* ordered W0.6Mo0.4Si2 (Fmmm): r2SCAN longest distance from Si to its first shell of neighbours 2.633 Å
* Si2CN4 (Aea2): PBE longest distance from Si to its first shell of neighbours 1.742 Å
* Pd5IrGeSi2 (Amm2), (010) biaxial strain, ε = -1.5%: r2SCAN longest distance from Si to its first shell of neighbours 2.804 Å, strain normal to the (010) plane 2.050 %
* ordered Zr0.5Ti0.5Si (Pmc21), (001) biaxial strain, ε = -1.2%: PBEsol longest distance from Si to its first shell of neighbours 2.856 Å, strain normal to the (001) plane 1.064 %
* ordered W0.5Mo0.5Si2 (P2), uniaxial [100] strain of +4.5%: PBEsol longest distance from Si to its first shell of neighbours 2.758 Å, mean transverse strain -0.783 %
* ordered Sn0.5Si0.5O2 (P2), (100) biaxial strain, ε = +0.8%: PBEsol longest distance from Si to its first shell of neighbours 1.662 Å, strain normal to the (100) plane -0.568 %
* Si2CGe (Cm), uniaxial [100] strain of +1%: PBE longest distance from Si to its first shell of neighbours 2.466 Å, mean transverse strain -0.231 %
* CoNi4Si10 (Immm), (001) biaxial strain, ε = -1.2%: PBEsol longest distance from Si to its first shell of neighbours 2.344 Å, strain normal to the (001) plane 0.964 %
* Na2ZnSiO4 (Pc), -1.2% biaxial strain in the (001) plane: r2SCAN longest distance from Si to its first shell of neighbours 1.642 Å, strain normal to the (001) plane 1.373 %
* Ru2CoNiSi8 (Cm), uniaxial [010] strain of +1%: PBEsol longest distance from Si to its first shell of neighbours 2.834 Å, mean transverse strain -0.336 %
* ZrTaTi2Si4 (Pmmm), at 8 GPa: PBEsol longest distance from Si to its first shell of neighbours 2.892 Å, change in volume -5.000 %
* ordered Ge0.5Si0.5O2 (P21/c), uniaxial [001] strain of +1.5%: PBEsol longest distance from Si to its first shell of neighbours 1.851 Å, mean transverse strain -0.403 %
* MgSiO3 (Pbcn), +2.4% biaxial strain in the (001) plane: LDA longest distance from Si to its first shell of neighbours 1.667 Å, strain normal to the (001) plane -1.405 %
* ordered Ge0.25Si0.75 (Cm), uniaxial [100] strain of +1.5%: PBEsol longest distance from Si to its first shell of neighbours 2.434 Å, mean transverse strain -0.316 %
* GeSi2N4 (Pm), uniaxial [001] strain of -1%: PBE longest distance from Si to its first shell of neighbours 1.779 Å, mean transverse strain 0.275 %
* orthorhombic tridymite (silica) (C2221), uniaxial [010] strain of -3%: PBE longest distance from Si to its first shell of neighbours 1.626 Å, mean transverse strain 1.288 %
* CeAu4Si2 (Cmmm), +1.5% biaxial strain in the (100) plane: PBE longest distance from Si to its first shell of neighbours 2.556 Å, strain normal to the (100) plane -1.551 %
* zinc metasilicate (Ibam), (100) biaxial strain, ε = -1%: PBEsol longest distance from Si to its first shell of neighbours 1.631 Å, strain normal to the (100) plane -0.191 %
* ordered Sn0.25Si0.75O2 (C2/m), (100) biaxial strain, ε = +1%: r2SCAN longest distance from Si to its first shell of neighbours 1.884 Å, strain normal to the (100) plane -0.955 %
* FeCoGeSi (P21), +1.5% biaxial strain in the (001) plane: PBE longest distance from Si to its first shell of neighbours 2.877 Å, strain normal to the (001) plane -1.196 %
* Sn2Pb3Si3 (Pm), -0.8% biaxial strain in the (001) plane: PBE longest distance from Si to its first shell of neighbours 2.773 Å, strain normal to the (001) plane 0.816 %
* Sn2PbSi (Pmm2), (001) biaxial strain, ε = +1.5%: PBE longest distance from Si to its first shell of neighbours 2.770 Å, strain normal to the (001) plane -1.476 %
* B31 nickel monosilicide, (001) biaxial strain, ε = -0.8%: PBEsol longest distance from Si to its first shell of neighbours 2.645 Å, strain normal to the (001) plane 0.818 %
* IrNi3Si4 (Pm), (010) biaxial strain, ε = +1.5%: r2SCAN longest distance from Si to its first shell of neighbours 2.679 Å, strain normal to the (010) plane -2.332 %
* Pt5PdGe2Si (Amm2), 3 GPa: r2SCAN longest distance from Si to its first shell of neighbours 2.538 Å, change in volume -1.414 %
* CoAuSi2 (Pmn21), uniaxial [100] strain of -3.6%: PBE longest distance from Si to its first shell of neighbours 2.698 Å, mean transverse strain 1.468 %
* TiNbSi4 (F222), +0.8% uniaxial strain along [100]: PBEsol longest distance from Si to its first shell of neighbours 3.237 Å, mean transverse strain -0.112 %
* Hg6Si2O7 (C2/m), +1% uniaxial strain along [010]: PBEsol longest distance from Si to its first shell of neighbours 1.656 Å
* ordered Ta0.5Nb0.5VSi2 (Pmmm), 4 GPa: PBEsol longest distance from Si to its first shell of neighbours 2.883 Å, change in volume -2.155 %
* PtNiSi2 (Pmc21), -1% biaxial strain in the (010) plane: LDA longest distance from Si to its first shell of neighbours 2.711 Å, strain normal to the (010) plane 1.032 %
* CoPdSi2 (P21), (100) biaxial strain, ε = +2%: PBEsol longest distance from Si to its first shell of neighbours 3.045 Å, strain normal to the (100) plane -2.209 %
* ordered TaW0.5Mo0.5Si4 (Cmm2), (100) biaxial strain, ε = -2%: PBE longest distance from Si to its first shell of neighbours 2.666 Å, strain normal to the (100) plane 0.621 %